Calculated properties

cubic boron nitride, chromium interstitial (Cr_{i}), neutral | PBEsol (partly with r²SCAN force constants) + T-matrix (remark: not checked against measurements; from a small supercell, whose images affect the defect strongly; rough, as a distortion around the defect is nearly unstable) | f_res,min from the phonon scattering phase shifts, sharp or broad resonance: 3.3 THz
4H-silicon carbide, chlorine dopant on a carbon site (Cl_{C}), 4H polytype, hexagonal (h) C site, charge -1 | r²SCAN + T-matrix (remark: not checked against measurements; the defect's scattering is probably a little low; a charged defect's resonance can depend on the cell's size) | f_res,min from the phonon scattering phase shifts, sharp or broad resonance: 6.7 THz
wurtzite BeO (P63mc), P on O's site, charge -1 | PBEsol (partly with r²SCAN force constants) + T-matrix (remark: not checked against measurements; the defect's scattering is probably a little low; a charged defect's resonance can depend on the cell's size; the change in the bonds probably reaches beyond the atoms calculated) | f_res,min from the phonon scattering phase shifts, sharp or broad resonance: 6.9 THz
diamond (carbon), Mn substitutional, q = -1 | r²SCAN + T-matrix (remark: not checked against measurements) | f_res,min from the phonon scattering phase shifts, sharp or broad resonance: 9.0 THz
GaN (gallium nitride), niobium dopant on a gallium site (Nb_{Ga}), charge +2 | PBEsol (partly with r²SCAN force constants) + T-matrix (remark: not checked against measurements; the defect's scattering is probably a little low; a charged defect's resonance can depend on the cell's size; from a small supercell, whose images affect the defect strongly) | f_res,min from the phonon scattering phase shifts, sharp or broad resonance: 7.7 THz
bixbyite indium oxide, iron dopant on an indium site (Fe_{In}), S6-symmetric In site, charge +2, 3 unpaired electrons | r²SCAN + T-matrix (remark: not checked against measurements; the defect's scattering is probably a little low; a charged defect's resonance can depend on the cell's size; leaves out scattering by the defect's spin or reorientation; the change in the bonds probably reaches beyond the atoms calculated) | f_res,min from the phonon scattering phase shifts, sharp or broad resonance: 3.2 THz
diamond cubic Si (Fd-3m), Hf on Si's site, neutral, Hf relaxed off the site | r²SCAN + T-matrix (remark: not checked against measurements) | f_res,min from the phonon scattering phase shifts, sharp or broad resonance: 1.2 THz
alpha-alumina, phosphorus interstitial (P_{i}), charge +3 | r²SCAN + T-matrix (remark: not checked against measurements; the defect's scattering is probably a little low; a charged defect's resonance can depend on the cell's size) | f_res,min from the phonon scattering phase shifts, sharp or broad resonance: 6.2 THz